DFT results

[DFT (r2SCAN)] grain-boundary Si in fcc Cu (Σ17 symmetric tilt, (410) plane, [001] axis), on a Cu site at a distance of 2.7 Å from the grain boundary plane, 1 solute atom per 0.79 nm² of boundary (remark: this method missed its lab check): segregation energy relative to a substitutional site in bulk Cu (negative = favorable segregation) = -0.04 eV
[RPBE] W at the Cu(111)/bcc Ta(110) coincidence interface, one solute per 0.78 nm² of interface, lattice-matched at 14:10 surface cells with a 10.2° twist, mismatch strain of 3.1% and -2.7% taken up by Ta (remark: not checked against measurements; an idealized interface, with no sites tried inside the Ta): lowest segregation energy, referenced to a substitutional site in bulk Cu (negative values favour segregation) = -1.15 eV
[DFT (r2SCAN)] Ru at the coincidence interface of Cu(111) with Al-terminated α-Al2O3(0001), substituting for Cu 1.7 Å from the interface plane, one solute atom per 0.72 nm², matched at 13:4 surface cells, rotated by 13.9°, Al2O3 strained by -4.2% and -4.2% (remark: not checked against measurements; an idealized interface, with no sites tried inside the Al2O3; the cell's two interfaces act on each other across the thin layer): segregation energy relative to a substitutional site in bulk Cu (negative = favorable segregation) = 0.18 eV
[DFT (r2SCAN)] Ag at the coincidence interface of Cu(111) with β-Si3N4(0001), substituting on the most compressed Cu site, one solute atom per 0.50 nm², matched at 9:1 surface cells, rotated by 0°, Si3N4 strained by -0.3% and -0.3% (remark: not checked against measurements; an idealized interface, with no sites tried inside the Si3N4): segregation energy relative to a substitutional site in bulk Cu (negative = favorable segregation) = 0.02 eV
[DFT (r2SCAN)] Bi at the coincidence interface of Cu(111) with Ta-terminated WC-type TaN(0001), most stable interstitial site, one solute atom per 0.66 nm², matched at 4:3 surface cells, rotated by 30°, TaN strained by -0.6% and -0.6% (remark: not checked against measurements; an idealized interface, with no sites tried inside the TaN): segregation energy relative to a substitutional site in bulk Cu (negative = favorable segregation) = 1.33 eV
[DFT-PBEsol] Co at the Cu(111)/N-terminated wurtzite AlN(000-1) coincidence interface, 1 solute per 0.72 nm², 13:9 surface unit cell match, twist angle 13.9°, AlN strain -2.2% and -2.2% (remark: not checked against measurements; an idealized interface, with no sites tried inside the AlN): lowest segregation energy, referenced to a substitutional site in bulk Cu (negative values favour segregation) = 0.08 eV
[DFT (r2SCAN)] phosphorus at the coincidence-lattice interface of copper (111) with the nitrogen-terminated (111) face of TiN, substituting on the most compressed Cu site, one solute atom per 0.66 nm², matched at 4:3 surface cells, rotated by 30°, TiN strained by -2.4% and -2.4% (remark: not checked against measurements; an idealized interface, with no sites tried inside the TiN): segregation energy relative to a substitutional site in bulk Cu (negative = favorable segregation) = -0.22 eV
[DFT (r2SCAN)] Ti at the coincidence interface of Cu(111) with Ru(0001), one solute atom per 0.72 nm², matched at 13:12 surface cells, rotated by 16.1°, Ru strained by -2.7% and -2.7% (remark: not checked against measurements; an idealized interface, with no sites tried inside the Ru): lowest segregation energy, referenced to a substitutional site in bulk Cu (negative values favour segregation) = -1.04 eV
[RPBE] Mg at the Cu(111)/α-quartz SiO₂(0001) coincidence interface with O-terminated SiO₂, 1 solute per 0.66 nm², 4:1 surface unit cell match, twist angle 0°, SiO₂ strain 2.8% and 2.8% (remark: not checked against measurements; an idealized interface, with no sites tried inside the SiO2): lowest segregation energy, referenced to a substitutional site in bulk Cu (negative values favour segregation) = -2.58 eV
[DFT (r2SCAN)] titanium at the coincidence-lattice interface between Cu(111) and the C-terminated (-1-1-1) face of cubic 3C-SiC, 1 solute per 0.72 nm², 13:9 surface unit cell match, twist angle 13.9°, SiC strain -1.4% and -1.4% (remark: not checked against measurements; an idealized interface, with no sites tried inside the SiC): lowest segregation energy, referenced to a substitutional site in bulk Cu (negative values favour segregation) = -1.97 eV
[DFT (r2SCAN)] Si at the coincidence-site-lattice (CSL) interface of Cu(111) and trigonal Ta₂N(0001) with Ta termination, substitutional at the most loosely packed Cu site, 0.72 nm² per solute, 13:9 supercell matching, rotation 13.9°, in-plane strain in Ta₂N of -1.2% and -1.2% (remark: not checked against measurements; an idealized interface, with no sites tried inside the Ta2N): segregation energy relative to a substitutional site in bulk Cu (negative = favorable segregation) = -0.32 eV